Q: What does PBEsol ΔSCF on r2SCAN+rVV10 geometries give for a surface Al atom (bonded to 3 O, and to C of the adsorbate; 0.6 Å above the adsorbate-free surface's top heavy atom) beside reacted AlHMe2 (split into CH3Al (on O), H (on Al) and CH3 (on Al)) on pristine α-Al2O3(0001) (adsorbed at a surface density of 0.73 × 10¹⁴ per cm²) (remark: its lab check passed, but had no case like this; its calibration, in a metal, may not carry over; other products may be lower)?
A: The EB(Al 2p3/2) (adsorbate-free surface E_vac = 0, calibrated to one experimental line) is 77.51 eV.